Simulation summary

clean (110) facet of Mo, reaction Ru(C6H6)(chd) → C12H13Ru* + H* (by C-H scission; Ru(C6H6)(chd) = (benzene)(1,3-cyclohexadiene)ruthenium), 1.12 nm² of surface per supercell
functional: r2SCAN+rVV10
Bader charge of the reacting Mo atom at the transition state: 0.46 e
Bader charge of the reacting C atom at the transition state: -0.38 e
Bader charge of the reacting H atom at the transition state: -0.21 e

clean (110) facet of W, reaction MoCl5 → MoCl4* + Cl* at a full inhibitor layer of 1,2-ethanedithiol (bound by ethanedithiol → C2H4* + 2 S* + H2; 2.0 per nm²), less one molecule per cell,, 1.48 nm² of surface per supercell
functional: r2SCAN+rVV10
remark: the inhibitors move aside, over an unknown barrier
Bader charge of the reacting Mo atom at the transition state: 1.00 e
Bader charge of the reacting Cl atom at the transition state: -0.58 e

methylated amorphous SiO2 (a model of SiOCH), with 2.8 Si-CH3 and 1.4 OH per nm², carrying the product of O-H* + Mo(NtBu)2(NMe2)2 → O-Mo(NtBu)2(NMe2)* + HNMe2, reaction Mo(NtBu)2(NMe2)* + H2 → MoH(NtBu)(NHtBu)(NMe2)*, 1.45 nm² of surface per supercell
functional: r2SCAN+rVV10
remark: one patch of a glass that a learned potential made; the reference surface relaxed to a lower form; the slab may have a lower form
Bader charge of the reacting Mo atom at the transition state: 2.35 e
Bader charge of the reacting N atom at the transition state: -1.20 e

bare (010) face of alpha-phase MoO₃, ligand transfer O* + Hacac → O-H* + acac*, which hands acac to a top Mo atom (originally bonded to 6 O), periodic surface cell, 1.29 nm² in area
functional: r2SCAN+rVV10
remark: the slab may be too thin
Bader charge of the reacting Mo atom at the transition state: 2.82 e
Bader charge of the reacting H atom at the transition state: 0.64 e